r²SCAN gives Tl2PdF3Br (space group Amm2) (+2.25% shear strain between [001] and [100]) a calculated electronic band gap of 1.44 eV.